Computed values

Within PET-OMat-S (machine-learned potential), mu-Nb6Co7 [R-3m] (-2% uniaxial strain along [0001]) is found to have a strain energy of 5.041 meV atom⁻¹ and a longitudinal stress in uniaxial tension (+) or compression (−) of -5.759 GPa.
Ru8Ag intermetallic [No. 139] was studied in DFT (PBEsol), where its electronic density of states near the Fermi level (within about 0.2 eV) equals 0.898 states/eV per atom.
HfO3 (hafnium oxide) [No. 63] (under biaxial strain of +1% in the (010) plane) was studied in r2SCAN+D3(BJ) (remark: doubtful), where its directional harmonic mean hole mass ⟨1/mh*⟩⁻¹ equals 3.257 m_e.
Rh2CuAl4 [R-3m] was studied in r2SCAN meta-GGA, where its electronic density of states near the Fermi level (within about 0.2 eV) equals 0.265 states/eV per atom.
Within r2SCAN meta-GGA, Cu1 Mn1 Pt2 Sn2 Ti2 [No. 115] (remark: doubtful) is found to have an E_form of -0.5 eV/atom.
Within ωB97X, Ag1 B2 Cu1 Se4 [No. 82] (under biaxial strain of +1% in the (001) plane) is found to have a computed direct band gap of 6.991 eV.
K2AlGaS4 (potassium aluminum gallium sulfide) [No. 5] (lattice fixed to that of Rb2AlGaS4) was studied in TASK (remark: doubtful), where its directional harmonic mean hole mass ⟨1/mh*⟩⁻¹ equals 2.282 m_e.
Within EAM (force field), Cu2Al5 [R-3m] (+1.6% biaxial strain in the (0001) plane, other dimensions held) is found to have a strain energy of 5.459 meV atom⁻¹ and a ⟨σ∥⟩ (tension positive) of 3.468 GPa.
Ti3InN (titanium indium nitride) [No. 221] (-2.4% axial strain in the [001] direction) was studied in HSE06 hybrid DFT, where its computed bandgap energy equals 0.0 eV.
Within DFT (PBEsol), As3 Ga4 N1 [No. 221] is found to have an E_form of 0.3 eV/atom.
BeZnSe2 [Cm] (+1.6% uniaxial strain along [010]) was studied in DFT (PBEsol), where its directional harmonic mean hole mass ⟨1/mh*⟩⁻¹ equals 0.327 m_e, its strain energy equals 1.438 meV atom⁻¹ and its longitudinal stress in uniaxial tension (+) or compression (−) equals 1.539 GPa.
Within PET-OMat-S+D3(BJ) (machine-learned potential), Ba2UAu2S5 (barium uranium gold sulfide) [No. 12] is found to have a K0 of 55 GPa.